First-principles data

formula, symmetry, system, functional, work function [eV]
orthorhombic Co2TbP, "Pnma, No. 62", "(2 1 1) surface, spin polarisation off", r2SCAN, 3.70
rhombohedral AcRaS2, "R-3m, No. 166", (10-14) surface, r2SCAN, 1.46
Pt3In2, P63/mmc, (0001) surface, r2SCAN, 4.78
orthorhombic ordered TiGe0.5Si0.5, "Pmn21, No. 31", (1 2 0) surface, r2SCAN, 4.39
cubic AuPdNb6, "Pm-3, No. 200", (2 1 0) surface, r2SCAN, 4.10
TaMoB3, Cmcm, (170) surface, r2SCAN, 4.52
tetragonal ZrSc3N4, "I4/mmm, No. 139", (1 0 0) surface, r2SCAN, 2.22
orthorhombic AlCu2Ca2, "Immm, No. 71", (2 1 1) surface, r2SCAN, 3.27
rhombohedral ZrHf2CaN4, "R-3m, No. 166", (01-18) surface, r2SCAN, 2.49
rhombohedral Pt3Te8, "R-3, No. 148", (11-20) surface, r2SCAN, 4.67
hexagonal V3FeN4, "P63/mmc, No. 194", (10-12) surface, r2SCAN, 4.22
Heusler MnCo2Sb, "Fm-3m, No. 225", (3 3 1) surface, r2SCAN, 4.23